DFT results

DFT-PBEsol gives Bi₂Au₃Rb₂Cs (space group R3̄m) a θD^el of 108.6 K. TPSS gives Pt₂Ta (space group Immm) a density of states within about 0.2 eV of the Fermi energy of 0.521 states/eV per atom and a mean magnitude of the group velocity on the Fermi surface of 6.075 10⁵ m/s. HSE06+D3 predicts that SiH₃Br (space group Cmc2₁) (1 GPa) has a calculated direct band gap of 6.096 eV. DFT (LDA) gives NiIrMnMo (space group Pmmm) (remark: doubtful: it includes the strain energy of another functional's geometry) an E_f of -0.10 eV atom⁻¹. DFT-r2SCAN gives MgLi2SiTe4 (space group I-42m) (-1% uniaxial strain along [100]) a strain energy Es of 0.215 meV atom⁻¹ and a uniaxial stress (tension positive) of -0.223 GPa. DFT-PBEsol gives Pt₁₀RhIr (space group C2/m) a density of states within about 0.4 eV of the Fermi energy of 1.486 states/eV per atom. DFT-PBEsol gives Mo₄Ta (space group R3̄m) a lowest zone-center optical phonon frequency (negative if imaginary) of 179.4 cm⁻¹. HSEsol+SOC gives Al₃NiCa₃Si₂ (space group P6̄2m) (remark: doubtful) a density of states within about 0.2 eV of the Fermi energy of 0.355 states/eV per atom. DFT-r2SCAN gives SnSiO₄ (space group I4̄) (7.5 GPa) (remark: without LO-TO splitting) a highest Γ-point phonon frequency of 955 cm⁻¹. DFT (LDA) gives WRu2Ni (space group P4/mmm) a density of states within about 0.2 eV of the Fermi energy of 0.614 states/eV per atom and a mean magnitude of the group velocity on the Fermi surface of 4.467 10⁵ m/s. DFT-r2SCAN gives TlRb₂Cs₂Br₅ (space group C2) a VRH shear modulus G of 5.89 GPa, a VRH-averaged elastic modulus E of 15.38 GPa, a highest Gamma-point phonon wavenumber of the calculated cell of 97.03 cm⁻¹, an energy of mixing ΔE_mix (reference states: Cs₄TlBr₅ and Rb₄TlBr₅, both in space group I4) of 5.369 meV atom⁻¹, a Poisson's ratio (Hill) of 0.304 and a longitudinal sound speed in the polycrystalline material of 2.301 km/s. r2SCAN+rVV10 gives Al₂Mn₃Fe (space group P4/mmm) a cell volume per atom of 13.3 Å³ per atom. DFT-HSE06 predicts that PtV₃Hf₂ (space group R3̄m) (-0.75% uniaxial deformation along [0001]) has a density of states within about 0.2 eV of the Fermi energy of 0.638 states/eV per atom, a strain energy Es of 0.778 meV atom⁻¹ and a uniaxial stress (tension positive) of -1.914 GPa. DFT-r2SCAN gives AlAgSiS₄ (space group I4̄) a total (electronic + ionic) dielectric constant of 7.4. HSE12s predicts that hcp Au (+1% uniaxial deformation along [112̄0]) (remark: doubtful: the k-mesh, or the interpolation on it, may be too coarse) has a lowest zone-center optical phonon frequency (negative if imaginary) of 43.71 cm⁻¹. PET-MAD-S 1.6 (machine-learned potential) gives CuLaSb (space group P6̄m2) a lowest zone-center optical phonon frequency (negative if imaginary) of 23.44 cm⁻¹. SevenNet-0 (machine-learned potential) predicts that V8Ni3Pd (space group C2/m) has an E_f of -0.12 eV atom⁻¹. PBEsol0+SOC predicts that Sr₄Ba₃O₇ (space group Immm) (-3.6% uniaxial deformation along [001]) has a calculated band-gap energy of 4.37 eV. DFT-PBEsol gives In2GaPAs2 (space group Imm2) an E_f of -0.23 eV atom⁻¹. M06-HF gives Mg₄KAs₃ (space group P4/mmm) a calculated direct band gap of 5.542 eV. TASK predicts that RhRbS₂ (space group R3̄m) has a calculated band-gap energy of 1.50 eV. DFT-PBEsol predicts that Cu2ZnSiS4 (space group Pmn21) (+1.5% biaxial strain in the (001) plane, other dimensions held) has a lowest zone-center optical phonon frequency (negative if imaginary) of 64.62 cm⁻¹. DFT-PBEsol predicts that TaTi₅ (space group Cmmm) has a cell volume per atom of 16.7 Å³ per atom. rMS-RPBEl gives Pt3CuAl2 (space group P3m1) (+1.2% biaxial strain in the (0001) plane) a cell volume per atom of 14.8 Å³ per atom.